[r2SCAN] Y6RuGa2 (P-62m): Y 4d contribution to N(E_F) in states per eV per Y atom = 1.02, Ru 4d contribution to N(E_F) in states per eV per Ru atom = 0.37, Ga 4s contribution to N(E_F) in states per eV per Ga atom = 0.021, Ga 4p contribution to N(E_F) in states per eV per Ga atom = 0.69
[r2SCAN] Hf6AuSn2 (P-62m): mean Bader atomic volume of hafnium = 18.1 Å3, mean Bader atomic volume of gold = 27.2 Å3, mean Bader atomic volume of tin = 28.9 Å3